DFT results

| formula | space group | system | functional | remark | ΔHf [eV atom⁻¹] |
|---|---|---|---|---|---|
| La2CuZn4Al3 | P-4m2 | - | DFT-HSE06 | - | -0.41 |
| BaZrIr | P4/nmm | - | DFT (LDA) | doubtful: it includes the strain energy of another functional's geometry | -0.49 |
| Cs2Tl3Br5 | C2/m | - | DFT-PBEsol | - | -1.28 |
| AuCu8 | I4/mmm | - | r2SCAN+SOC | doubtful: it includes the strain energy of another functional's geometry | -0.02 |
| VSiGe | P3212 | - | SCAN | doubtful: it includes the strain energy of another functional's geometry | -0.30 |
| Cs2CdTe2 | Ibam | - | PBEsol+D3 | doubtful: it includes the strain energy of another functional's geometry | -0.94 |
| PtNi2Si3 | R3m | - | DFT-HSE06 | doubtful: it includes the strain energy of another functional's geometry | -0.42 |
| Sr2CuS3 | Immm | - | vdW-DF-C09 | - | -1.71 |
| Nb2Cu3Al | P63/mmc | - | DFT-PBEsol | - | -0.12 |
| CdClI | P21/m | sheet, 1 layer | r2SCAN+D3(BJ)+SOC | - | -1.12 |
| Pd3Au8 | C2/m | - | r2SCAN+D3(BJ) | doubtful: it includes the strain energy of another functional's geometry | -0.10 |
| Ru3Pt2Ag | Cm | - | DFT-HSE06 | doubtful: it includes the strain energy of another functional's geometry | 0.21 |